Computed values

At the HSE06 level, a freestanding sheet of Bi4S3Te3 (+1.6% biaxial strain in its plane) shows a calculated energy band gap of 0.9 eV.
At the HSEsol level, c-HfO2 shows a calculated energy band gap of 5.4 eV. In the lab, HfO2 (phase not stated) shows a band gap of 5.6 eV (approximate, gate dielectric).